Simulation summary

Within B3LYP, zinc-blende InAs [F-43m] (on the r2SCAN+rVV10 structure) is found to have a theoretical E_g^dir of 0.52 eV. In experiments on it, the band gap is 0.35 eV (bulk). Within GGA-PBE, the neodymium nickel boride Nd3Ni13B2 [P6/mmm] is found to have a length of lattice vector a of 5.039 Å and a c of 10.946 Å. When it is measured, a = 5.026, c = 10.959 Å (298 K). BaCuSF [P4/nmm] was studied in HSEsol, where its theoretical band gap E_g equals 2.68 eV. When it is measured, the band gap is 3.2 eV (298 K, bulk sample, undoped). Within BLYP, α-ThSi2-type LaSi2 is found to have a formation energy per atom of -0.50 eV atom⁻¹. In experiments on it, the formation enthalpy is -44.4 kcal/mol (298 K). the rhodium oxide Rh2O3 [R-3c] was studied in HSEsol, where its mean atomic volume equals 10.2 Å3/atom. Within RPA, fcc Pt (r2SCAN-optimized structure) is found to have a bulk modulus B_0 of 280 GPa. In the lab, Pt (Fm-3m) shows a bulk modulus of 278.3 GPa (fcc). BaCuTeF [P4/nmm] was studied in r²SCAN+rVV10, where its energy required to separate the solid into free neutral atoms equals 4.60 eV atom⁻¹. Within HSE06, tetragonal LaC2 [I4/mmm] is found to have a length of lattice vector a of 3.935 Å and a c of 6.559 Å. Experiment gives LaC2 (I4/mmm) a = 3.93, c = 6.56 Å (C11).